DFT results

r2SCAN+D3(BJ) gives ordered Ga0.5Al0.5Sb (I-42d, tetragonal) (remark: doubtful: it includes the strain energy of another functional's geometry) a ΔE (vs. P-4m2 phase) of -3.03 meV per atom.
PBEsol gives AlNbTi (Imm2, orthorhombic) a lowest optical phonon frequency at Γ (imaginary shown as negative) of 168.8 cm-1, a λ of 0.707 and an electron mean free path at room temperature of 2.219 nm.
PBEsol gives CoPSe (Pmn21) a formation energy from the elements of -0.6 eV/atom.
vdW-DF3-opt1 predicts that rock-salt ZrN (Fm-3m) (-1.5% uniaxial strain along [111]) has a mean density of states in a window of roughly ±0.2 eV centred on EF of 0.327 states/eV per atom, a Fermi-surface average of vF of 10.14 10⁵ m/s, a strain energy per atom of 2.774 meV per atom and a uniaxial stress (+ tensile, − compressive) of -4.868 GPa.
HSE12 predicts that O8Ti3W (Immm, orthorhombic) has an atomic volume of 11 Å³ per atom.
DD-PBE0 predicts that K2S4SnSr (I-42m, tetragonal) (-1.5% biaxial strain in the (001) plane) has a calculated E_gap of 4.0 eV.
DSH gives BiCdFSr (P4/nmm, tetragonal) (-2% uniaxial strain along [110]) a calculated direct band gap of 1.051 eV.
PBEsol predicts that Ga4HfSb4Ti3 (I4mm, tetragonal) has an atomic volume of 19 Å³ per atom.
SevenNet-l3i5 (machine-learned potential) gives Nb2W2CN3 (Pm) a bulk elastic modulus of 324 GPa.
PBEsol predicts that MgSnTe2 (R-3m, rhombohedral) (at 1 GPa) has a mean density of states in a window of roughly ±0.2 eV centred on EF of 0.031 states/eV per atom.
PET-MAD-S 1.6 (machine-learned potential) predicts that Al5Ir4Pt (P4/mmm, tetragonal) (remark: doubtful: it relaxed to a cell whose proportions differ from the given one's by over 8%) has a formation energy from the elements of -1.0 eV/atom.
PBEsol gives Ba3Hf2O9Sn (P-3m1, trigonal) a lowest optical phonon frequency at Γ (imaginary shown as negative) of 89.59 cm-1, an average ε∞ of 4.662, a direction-averaged lattice contribution to the thermal conductivity at room temperature of 5.513 W m-1 K-1, a 300 K lattice thermal conductivity (LTC) transverse to the c axis of 5.635 W m-1 K-1, a lattice thermal conductivity parallel to c (300 K) of 5.269 W m-1 K-1 and an orientation-averaged phonon thermal conductivity at room temperature for isotopically pure material of 5.535 W m-1 K-1.
BEEF-vdW predicts that Ir2RhW (Cmcm, orthorhombic) has a mean density of states in a window of roughly ±0.4 eV centred on EF of 0.688 states/eV per atom and a formation energy referenced to the P63/mmc phases of WIr3 and WRh3 of -5.071 meV per atom.
r²SCAN gives Ga2Al2N3P (P3m1) (+0.8% biaxial strain in the (0001) plane) an atomic volume of 13 Å³ per atom.
MACE-MPA-0+D3(BJ) (machine-learned potential) predicts that Cd2Ga2O5 (R3m, rhombohedral) has a lowest optical phonon frequency at Γ (imaginary shown as negative) of 34.60 cm-1.
PBEsol gives Sc2Se2O6ClF (Pm) (remark: doubtful: the cell and its end members may not have kept one structure) a formation energy referenced to the P-1 phases of ScSeO3F and ScSeO3Cl of 45.16 meV per atom.
r²SCAN gives MgZnCd2Te4 (Amm2) a static dielectric constant κ of 10.
Measurements on O3SrTi (Pm-3m) find an electronic permittivity of 6.1 (refractive index squared) and a refractive index of 2.38 (cubic perovskite, single crystal, n0). Measurements on O3SrTi (phase not stated) find a size of the birefringence of 0.001 (single crystal, 99% 18O-substituted, ferroelectric, approximate low-temperature maximum, zero field, rotating analyzer). PBEsol gives cubic O3SrTi (Pm-3m, cubic) an average ε∞ of 6.361, a directionally averaged long-wavelength refractive index of 2.522 and a birefringence Δn (ne − no) of 0.000.
SevenNet-0 (machine-learned potential) gives AlF6HgRb (P312, trigonal) a single-crystal elastic constant C44 of 10.42 GPa, a Voigt-Reuss-Hill Poisson ratio ν_VRH of 0.316, a speed of sound (longitudinal, polycrystalline) of 3.089 km s⁻¹, a vt (polycrystal) of 1.601 km s⁻¹ and a Debye temperature from elastic wave velocities of 201.9 K.
vdW-DF3-opt2 gives Nb3S8W (C2/m, monoclinic) a mean density of states in a window of roughly ±0.4 eV centred on EF of 0.501 states/eV per atom.
PBEsol predicts that Hf2RhZr (P4/mmm, tetragonal) has a single-crystal elastic constant C33 of 177.4 GPa, a single-crystal elastic constant C44 of 74.05 GPa, a Voigt-Reuss-Hill Poisson ratio ν_VRH of 0.325, a speed of sound (longitudinal, polycrystalline) of 4.175 km s⁻¹, a vt (polycrystal) of 2.125 km s⁻¹ and a Debye temperature from elastic wave velocities of 265.1 K.
PET-OMat-S (machine-learned potential) gives BaZnAg3 (I4mm) a formation energy from the elements of -0.2 eV/atom.
PET-MAD-S 1.6 (machine-learned potential) predicts that Ta2Ru (I4/mmm) has a lowest optical phonon frequency at Γ (imaginary shown as negative) of 151.4 cm-1.
evGW0@r2SCAN predicts that Ti3S4Se2 (P3m1) (on the lattice of Hf3S4Se2) has a calculated direct band gap of 1.228 eV.
r²SCAN gives N2O3Zr3 (Cmcm, orthorhombic) a lowest optical phonon frequency at Γ (imaginary shown as negative) of 114.0 cm-1, a direction-averaged lattice contribution to the thermal conductivity at room temperature of 15.31 W m-1 K-1 and an orientation-averaged phonon thermal conductivity at room temperature for isotopically pure material of 15.48 W m-1 K-1.
PBEsol gives Mg2PtPd (I4/mmm) a lowest optical phonon frequency at Γ (imaginary shown as negative) of 110.6 cm-1, a basal-plane resistivity due to electron-phonon scattering at room temperature of 3.435 μΩ-cm, a phonon resistivity ρph parallel to c at room temperature of 2.274 μΩ-cm, a λ of 0.122 and an electron mean free path at room temperature of 45.77 nm.
r²SCAN gives Br2I4NaRb2Rh (C2/m, monoclinic) (at 2 GPa) a calculated E_gap of 1.3 eV.
rSCAN predicts that Cs2KNaOI2 (Immm) (+2.4% biaxial strain in the (001) plane) has a calculated E_gap of 1.8 eV.
PBEsol+SOC gives AuGaO2 (P6_3/mmc, hexagonal) a mean density of states in a window of roughly ±0.2 eV centred on EF of 0.089 states/eV per atom.
PET-MAD-S 1.6 (machine-learned potential) gives Bi2O2Se (I4/mmm, tetragonal) (+3% biaxial strain in the (110) plane) a strain energy per atom of 15.48 meV per atom and an average in-plane stress (tensile positive) of 4.206 GPa.
optPBE-vdW gives GeO12Se4Si (P-1, triclinic) a formation energy from the elements of -1.3 eV/atom.
PBEsol predicts that KY2FeO6 (R-3) has a bulk elastic modulus of 68 GPa.